Si(100) (Fd-3m) with a Li2O(111) (Fm-3m) overlayer by r2SCAN+rVV10 → closest atomic contact across the interface 1.71 Å, interface dipole Δ -3.96 eV
ZnSe(110) (F-43m) with a Hf2Si(101) (I4/mcm) overlayer by r2SCAN+rVV10 → closest atomic contact across the interface 2.44 Å, interface dipole Δ -1.36 eV
TiO2(100) (P4_2/mnm) with an IrO2(110) (P4_2/mnm) overlayer, fit 3 by r2SCAN+rVV10 → closest atomic contact across the interface 1.90 Å, interface dipole Δ -0.144 eV
Ca4Bi2O(001) (I4/mmm) with a Pd2B(010) (Pnnm) overlayer by r2SCAN+rVV10 → closest atomic contact across the interface 2.71 Å, interface dipole Δ 0.587 eV
YVO4(100) (I4_1/amd) with a LiPd(10-11) (P-6m2) overlayer by r2SCAN+rVV10 → closest atomic contact across the interface 1.88 Å, interface dipole Δ -0.811 eV
Fm-3m HfC(100) on C2/m Lu2Si2O7(110) by r2SCAN+rVV10 → closest atomic contact across the interface 2.19 Å, interface dipole Δ 0.532 eV
Fm-3m Cu(111) on P-3m1 La2O3(0001) by r2SCAN+rVV10 → closest atomic contact across the interface 2.15 Å, interface dipole Δ 1.85 eV
WS2(0001) (P6_3/mmc) with a Ni2Si(101) (Pnma) overlayer by r2SCAN+rVV10 → closest atomic contact across the interface 2.14 Å, interface dipole Δ 0.362 eV